Formula & Space group & System & Functional & Remark & Result \\
\hline
InFeRh4Al2 & P4/mmm & - & r2SCAN+SOC & not the ground state & density of electronic states g(E) within roughly 0.2 eV on either side of the Fermi level 0.452 states/eV per atom; largest on-site spin moment 3.426 Bohr magnetons; maximum magnitude of the site-projected orbital moment 0.046 Bohr magnetons \\
tetragonal Sc$_3$ZrAu$_2$ & P4/mmm, no. 123 & - & DFT (PBEsol) & - & density of electronic states g(E) within roughly 0.2 eV on either side of the Fermi level 0.901 states/eV per atom; G$_{VRH}$ 41.96 GPa; VRH-averaged elastic modulus E 109.8 GPa; c$_{11}$ 142.0 GPa; c$_{12}$ 71.99 GPa; c$_{13}$ 78.64 GPa \\
monoclinic ordered Ta$_{0.5}$Nb$_{0.5}$As & Cm, no. 8 & - & DFT (PBEsol) & - & density of electronic states g(E) within roughly 0.2 eV on either side of the Fermi level 0.514 states/eV per atom \\
tetragonal TaNi$_6$Si & P4/mmm, no. 123 & using the TaNi$_6$Ga cell parameters & r2SCAN meta-GGA & - & density of electronic states g(E) within roughly 0.2 eV on either side of the Fermi level 0.511 states/eV per atom \\
tetragonal Zr$_4$GaSi & I422, no. 97 & at p = 3 GPa & r2SCAN meta-GGA & - & density of electronic states g(E) within roughly 0.2 eV on either side of the Fermi level 0.683 states/eV per atom \\
ZrGe2S3Se3 & Cm & - & rev-vdW-DF2 & - & density of electronic states g(E) within roughly 0.2 eV on either side of the Fermi level 0.206 states/eV per atom \\
cubic CaAlBr$_6$ & Fm-3m, no. 225 & - & r2SCAN-L & - & density of electronic states g(E) within roughly 0.2 eV on either side of the Fermi level 0.984 states/eV per atom \\
IrRh2Fe3Pt2 & Fmmm & - & DFT-LDA & - & density of electronic states g(E) within roughly 0.2 eV on either side of the Fermi level 0.925 states/eV per atom; electron spin polarization in an energy window around E$_F$ 6.40 %; largest on-site spin moment 2.908 Bohr magnetons \\
trigonal Nb$_4$Mo$_2$C$_3$ & P3m1, no. 156 & - & v2-sregTM & - & density of electronic states g(E) within roughly 0.2 eV on either side of the Fermi level 0.422 states/eV per atom \\
monoclinic ordered Hf$_{0.5}$Zr$_{0.25}$Ti$_{0.25}$N & C2/m, no. 12 & (100) plane strained biaxially by +1.5% & DFT (PBEsol) & - & density of electronic states g(E) within roughly 0.2 eV on either side of the Fermi level 0.366 states/eV per atom; strain energy per atom 7.119 meV/atom; ⟨σ$_∥$⟩ (tension positive) 7.035 GPa \\
tetragonal PrScOS$_2$ & P4/nmm, no. 129 & - & r2SCAN meta-GGA & doubtful: the cell isn't fully relaxed & density of electronic states g(E) within roughly 0.2 eV on either side of the Fermi level 0.516 states/eV per atom; electron spin polarization in an energy window around E$_F$ 90.20 %; largest on-site spin moment 1.742 Bohr magnetons \\
NbAlF3 & Pm-3m & - & DFT (PBEsol) & - & density of electronic states g(E) within roughly 0.2 eV on either side of the Fermi level 1.196 states/eV per atom \\